{"formula": "dhcp La", "sg": "P63/mmc", "case": "started as P63/mmc", "xc": "PBEsol", "remark": "doubtful", "mean Fermi velocity [10⁵ m/s]": 2.564}
{"formula": "MoSeTe", "sg": "P3m1", "xc": "optB88-vdW", "mean Fermi velocity [10⁵ m/s]": 2.782}
{"formula": "RhAgCu", "sg": "P3m1", "xc": "r²SCAN", "remark": "doubtful", "mean Fermi velocity [10⁵ m/s]": 3.876}
{"formula": "BiIn2", "sg": "P6/mmm", "xc": "PBE", "mean Fermi velocity [10⁵ m/s]": 9.279}
{"formula": "GePb", "sg": "P63mc", "xc": "PBE", "remark": "doubtful", "mean Fermi velocity [10⁵ m/s]": 4.441}
{"formula": "B2 WMo", "sg": "Pm-3m", "xc": "optB88-vdW", "remark": "doubtful: the k-mesh, or the interpolation on it, may be too coarse", "mean Fermi velocity [10⁵ m/s]": 6.268}
{"formula": "BrZr", "sg": "R-3m", "xc": "vdW-DF-cx", "mean Fermi velocity [10⁵ m/s]": 1.885}
{"formula": "GaNaSeTe", "sg": "P4mm", "xc": "optB86b-vdW", "mean Fermi velocity [10⁵ m/s]": 7.113}
{"formula": "Heusler Co2FeIn", "sg": "Fm-3m", "xc": "PBEsol", "mean Fermi velocity [10⁵ m/s]": 5.653, "largest spin moment on one atom [μB]": 2.793}
{"formula": "AlB2-type CaSi2", "xc": "WC", "remark": "doubtful", "mean Fermi velocity [10⁵ m/s]": 6.504}
{"formula": "Si2TaZr", "sg": "R-3m", "case": "+1% biaxial strain in the (0001) plane", "xc": "PBEsol", "remark": "doubtful", "mean Fermi velocity [10⁵ m/s]": 5.296}
{"formula": "Ni3Si", "sg": "Pm-3m", "xc": "WC", "mean Fermi velocity [10⁵ m/s]": 1.670}